Computed values

Compound & Symmetry & Theory & Result \\
\hline
KMgCoFe3O8 & P3 & HSE06 & largest site-resolved magnetic moment 3.69 μ_B; μ_0M_s 0.00 T; energy by which FM order is favored over the best competing order -457 meV per magnetic atom \\
La2I3Br2 & P21/m & r²SCAN+D4 & heat of formation -1.94 eV/atom \\